In4GeSb2Te (#121), (101) slab, outermost layer half a layer of Te, subsurface In by r2SCAN+rVV10 => mean in-plane tensile surface stress 0.5 N/m
PrPt (#63), (110) slab, outermost layer Pr, subsurface Pt by r2SCAN => mean in-plane tensile surface stress 1.4 N/m
TaIr2Ge2 (Pnnm), (100) surface, ending in Ge over Ir by r2SCAN => mean in-plane tensile surface stress 0.6 N/m
Sc6CP2Se3 (#12), (11-2) slab, outermost layer Sc, subsurface Sc4CP2Se3 by r2SCAN => mean in-plane tensile surface stress 1.6 N/m
EuC2 (#139), (110) slab, outermost layer EuC2, subsurface EuC2 by r2SCAN => mean in-plane tensile surface stress 0.6 N/m
La3Nb2N6 (#139), (001) slab, outermost layer N, subsurface La by r2SCAN => mean in-plane tensile surface stress 1.3 N/m
Y2CSe (R-3m), (0001) surface, ending in half a plane of Se over Y by r2SCAN => mean in-plane tensile surface stress 0.2 N/m
Mn2Co4GaSi (#166), (0001) slab, outermost layer half a layer of Ga, subsurface Co by r2SCAN => mean in-plane tensile surface stress 1.2 N/m
CuRu2O6 (#136), (101) slab, outermost layer O, subsurface RuO by r2SCAN => mean in-plane tensile surface stress -1.4 N/m
PrO (Fm-3m), (111) surface, ending in half a plane of Pr over O by r2SCAN => mean in-plane tensile surface stress 0.0 N/m
A7 P (R-3m), (0001) surface, ending in P over P by r2SCAN+rVV10 => mean in-plane tensile surface stress 2.3 N/m
ZrS (#129), (110) slab, outermost layer ZrS, subsurface ZrS by r2SCAN => mean in-plane tensile surface stress 2.9 N/m
Sr3Mn2WO9 (#164), (10-10) slab, outermost layer half a layer of O, subsurface SrMnO, 2 O and SrWO by r2SCAN => mean in-plane tensile surface stress 0.4 N/m
La3Cu4P4O2 (#139), (101) slab, outermost layer half a layer of La, subsurface Cu by r2SCAN => mean in-plane tensile surface stress 0.6 N/m
Mn5Si3-type Zr5Si3 (P63/mcm), (10-11) surface, ending in half a plane of Zr over Si by r2SCAN => mean in-plane tensile surface stress 2.2 N/m
KErTe2 (#166), (0001) slab, outermost layer half a layer of K, subsurface Te by r2SCAN+rVV10 => mean in-plane tensile surface stress -0.1 N/m